DFT results

PBE0-D3(BJ)//ωB97X-D3(BJ) predicts that gaseous CH3CHF2 (name: 1,1-difluoroethane) has a vertical ionization energy of 12.32 eV and an adiabatic ionization energy of 11.43 eV.
CCSD(T)//ωB97X-D3(BJ) predicts that gaseous InI2 (name: indium diiodide) (remark: not checked against measurements) has a vertical ionization energy of 7.98 eV, an adiabatic ionization energy of 7.37 eV and an adiabatic electron affinity of 3.32 eV.
ωB97M-V//ωB97X-D3(BJ) gives gaseous PdF2 (name: palladium difluoride) (remark: not checked against measurements; a ground state's spin is unsure) a vertical ionization energy of 11.85 eV, an adiabatic ionization energy of 11.64 eV, a vertical electron affinity of 3.20 eV and an adiabatic electron affinity of 3.52 eV.
CCSD(T)//ωB97X-D3(BJ) gives gaseous TaCl(OEt) (name: chloro(ethoxo)tantalum) (remark: not checked against measurements; a ground state's spin is unsure) a vertical ionization energy of 7.36 eV, an adiabatic ionization energy of 7.17 eV, a vertical electron affinity of 0.82 eV, an adiabatic electron affinity of 0.91 eV and an anion vertical detachment energy of 1.21 eV.
ωB97M-V//ωB97X-D3(BJ) predicts that gaseous HF (name: hydrogen fluoride) has a vertical ionization energy of 16.10 eV.
B2GP-PLYP-D3(BJ)//ωB97X-D3(BJ) gives gaseous Pd(OH)2 (name: dihydroxopalladium) (remark: not checked against measurements) a vertical ionization energy of 10.24 eV, an adiabatic ionization energy of 9.99 eV, a vertical electron affinity of 2.39 eV, an adiabatic electron affinity of 2.55 eV and an anion vertical detachment energy of 2.73 eV.
PBE0-D3(BJ)//ωB97X-D3(BJ) gives gaseous InHCl (name: chlorohydridoindium) (remark: not checked against measurements) a vertical ionization energy of 8.44 eV, an adiabatic ionization energy of 7.41 eV, a vertical electron affinity of 1.63 eV, an adiabatic electron affinity of 2.11 eV and an anion vertical detachment energy of 2.39 eV.
PBE0-D3(BJ)//ωB97X-D3(BJ) gives gaseous SiCl2(OH) (name: dichloro(hydroxo)silicon) (remark: not checked against measurements) a vertical ionization energy of 8.94 eV, an adiabatic ionization energy of 7.60 eV, a vertical electron affinity of 1.35 eV, an adiabatic electron affinity of 2.44 eV and an anion vertical detachment energy of 3.45 eV.
CCSD(T)//ωB97X-D3(BJ) gives gaseous V(O)H3 (name: trihydridooxovanadium) (remark: not checked against measurements; spin-contaminated) a vertical ionization energy of 11.75 eV.
PBE0-D3(BJ)//ωB97X-D3(BJ) gives gaseous Zr(OMe) (name: methoxozirconium) (remark: not checked against measurements) a vertical ionization energy of 5.81 eV, an adiabatic ionization energy of 5.77 eV, a vertical electron affinity of 0.44 eV, an adiabatic electron affinity of 0.53 eV and an anion vertical detachment energy of 0.63 eV.
ωB97M-V//ωB97X-D3(BJ) predicts that gaseous Zn(tBu)2 (name: bis(tert-butyl)zinc) has a vertical ionization energy of 7.84 eV.
ωB97M-V//ωB97X-D3(BJ) gives gaseous AlMe(NH3) (name: ammine(methyl)aluminium) (remark: not checked against measurements) a vertical ionization energy of 6.57 eV and an adiabatic ionization energy of 6.32 eV.